Task: estimate the HSE result for interstitial H in amorphous InGaZnO4 of low density (5.24 g/cm³) (remark: a learned potential made the glass; not checked against measurements; in r2SCAN it would probably ionise first at some sites).
Answer: σ(E_a,min) over sites for a single metal-to-metal H hop, q = -1 0.28 eV